Simulation summary

compound	symmetry	theory	remark	energy of mixing from NaGeCl3 and NaSnCl3 in the R3c structure [meV/atom]
Na₂SnGeCl₆	R3	r²SCAN50	doubtful: it includes the strain energy of another functional's geometry	1.493